HSE06 run on 4H-SiC, Ga_{Si}-H_{i} pair, 4H polytype, charge -1, spin 1/2, on the quasi-cubic site of Si, about Cs symmetry, nucleus: C with 4 Si at 1.88 to 1.91 Å, 2.3 Å from the atom with the most spin (remark: this charge is never the stable one) finished: ¹³C isotropic hyperfine parameter a_iso = 18.9 MHz, dipolar part of the ¹³C hyperfine interaction, (A∥ − A_iso)/2 = 4.21 MHz, Voronoi atomic spin population ρ = 0.037 electrons, l = 0 projected spin population in the atom's PAW sphere = 0.003 electrons, net p-electron spin within the atom's projector augmented-wave sphere = 0.019 electrons